DFT results

Formula & Space group & Theory & E$_{f}$ [eV per atom] \\
\hline
B$_{2}$NP & R3m, rhombohedral & DFT (LDA) & -0.49 \\
ZnSiN2 & R3m & DFT-PBEsol & -0.62 \\